Simulation summary

formula; space group; system; measured; functional; remark; result
orthorhombic CsBeBr3; Cmc21; -; -; DFT-r2SCAN; -; "lattice constant a 7.538 Å; lattice constant b 14.22 Å; lattice constant c 6.285 Å"
cubic zirconium(III) nitride; -; Pd_{Zr}, site fraction 1/16; -; DFT-r2SCAN; -; "lattice constant a 4.599 Å; mean distance from the doped site to its 6 nearest neighbours 2.461 Å; change in volume per atom 0.818 %"
PuIr2; Fd-3m; Hf substituting for Pu, 1 in 8; -; DFT-PBEsol; -; "lattice constant a 7.459 Å; mean distance from the doped site to its 16 nearest neighbours 3.109 Å; change in volume per atom -0.755 %"
monoclinic ZnSbN; Cm; In_{Zn} (site 2 of 2), site fraction 1/10; -; rVV10; -; "lattice constant a 8.000 Å; lattice constant b 3.478 Å; lattice constant c 11.00 Å; mean distance from the doped site to its 7 nearest neighbours 3.028 Å; change in volume per atom 4.199 %"
Cd5Se2Te3; Cm; Sb substituting for Se, 1 in 6; -; DFT-r2SCAN; -; "lattice constant a 7.857 Å; lattice constant b 22.74 Å; lattice constant c 4.539 Å; mean distance from the doped site to its 4 nearest neighbours 2.766 Å; change in volume per atom 1.140 %"
TiV5W2; I4/mmm; Hf substituting for Ti, 1 in 4; -; DFT-r2SCAN; -; "lattice constant a 6.141 Å; lattice constant c 6.119 Å; mean distance from the doped site to its 8 nearest neighbours 2.700 Å; change in volume per atom 0.917 %"
orthorhombic Tl4Br3At; Cmmm; In_{Tl} (next to 2 At and 4 Br), site fraction 1/16; -; DFT-r2SCAN; -; "lattice constant a 9.589 Å; lattice constant b 13.63 Å; lattice constant c 4.829 Å; mean distance from the doped site to its 6 nearest neighbours 3.391 Å; change in volume per atom -0.137 %"
rhombohedral Fe3Co2Ni2; R3m; Pd_{Ni} (site 2 of 2), with 12.5% palladium; -; DFT-PBEsol; -; "lattice constant a 2.481 Å; lattice constant c 43.05 Å; mean distance from the doped site to its 12 nearest neighbours 2.512 Å; change in volume per atom 2.010 %"
La4PdAg3; P4/mmm; Cd substituting for Pd, 1 in 4; -; DFT-r2SCAN; -; "lattice constant a 3.787 Å; lattice constant c 15.17 Å; mean distance from the doped site to its 8 nearest neighbours 3.326 Å; change in volume per atom 0.929 %"
Sn2Si5Ge7; I-4m2; In substituting for Sn, 1 in 4; -; DFT-r2SCAN; -; "lattice constant a 3.997 Å; lattice constant c 40.70 Å; mean distance from the doped site to its 4 nearest neighbours 2.611 Å; change in volume per atom -0.087 %"
trigonal ZnSnWO6; P-31c; -; -; DFT-PBEsol; -; "lattice constant a 5.082 Å; lattice constant c 9.045 Å; density 7.617 g/cm³; mean distance to the nearest neighbour 1.960 Å; mean distance from Sn to its 6 nearest neighbours 2.078 Å"
L12 FePt3; Pm-3m; -; a = 3.866 Å (isoferroplatinum); DFT-PBEsol; not the ground state; lattice constant a 3.858 Å